[r²SCAN] potassium iodate (R3, No. 146): in-plane (ab) electron effective mass = 0.67 m0, electron effective mass along c = 0.66 m0